cubic strontium copper oxide (SrCu3O4) [Pm-3n], gallium at the copper position, substitution level 1/12
functional: r2SCAN+SOC
density of states within about 0.4 eV of the Fermi energy: 0.380 states/eV per atom

MgScRhPd, (110) film, about 11 Å thick, with Li for the outermost Mg
functional: v2-sregTM
E_vac − E_F: 4.01 eV

monoclinic Sc-Co compound Sc5Co [C2/m], (100) face, 10.1 Å slab
functional: DFT-r2SCAN
calculated band gap: 0.00 eV

monoclinic lead tin sulfide (PbSnS2) [C2/m], (010) face, 4.1 Å slab
functional: HISS
ionization potential (IP): 5.47 eV

monoclinic potassium thorium oxide (K4ThO4) [C2/m]
functional: DFT-PBEsol
conduction-band effective mass: 0.64 m_e

cubic Ti-Co-Pt compound TiCo4Pt [F-43m], nickel at the cobalt position, substitution level 1/16
functional: DFT-PBEsol
ΔE_sub: -0.10 eV

BaSr3Zn2 [C2/m], (110) surface, 8.6 Å film
functional: DFT-PBEsol
density of states within about 0.2 eV of the Fermi energy: 1.236 states/eV per atom

cubic Mg-Sc-Zn compound Mg2ScZn [F-43m]
functional: HSE12s
density of states within about 0.4 eV of the Fermi energy: 0.359 states/eV per atom

alpha-Si3N4, zinc at the silicon position (site 1 of 2), substitution level 1/12
functional: PBEsol+SOC
remark: doubtful: the moment doesn't fit the electron count, so bands are partly filled on this k-mesh
net μ_spin per cell: 1.576 μB
maximum local spin moment: 0.299 μB
maximum magnitude of the site-projected orbital moment: 0.007 μB

orthorhombic Tl2S2Te [Cmc21], (110) face, 17.8 Å slab
functional: DFT-HSE06
ionization potential (IP): 4.76 eV

tetragonal yttrium bismuth selenide (Y5Bi4Se) [I4/m], (100) face, 4.8 Å slab
functional: DFT-PBEsol
E_vac − E_F: 3.78 eV

hexagonal Sr3Ca3As4P2 [P-62m]
functional: MACE-MPA-0 (machine-learned potential)
bulk modulus B: 47 GPa

tetragonal Ni6SiS2 [I4mm]
functional: MACE-MPA-0 (machine-learned potential)
remark: without LO-TO splitting
highest-frequency Γ mode without LO–TO splitting: 394 cm-1

tetragonal Ca-Zn compound CaZn11 [I41/amd], neutral zinc-site vacancy (site 1 of 3), Ca-rich case, periodic cell with 24 atoms
functional: PET-MAD-S 1.6 (machine-learned potential)
ΔE_f: 0.52 eV

rhombohedral titanium rhodium nitride (Ti2RhN) [R-3m], (11-20) face, 7.3 Å slab
functional: HISS
calculated band gap: 0.00 eV

monoclinic In5Ga2P2As5 [Cm], lead at the indium position (site 1 of 5), substitution level 1/20
functional: DFT-HSE06
calculated HOMO-LUMO gap: 0.000 eV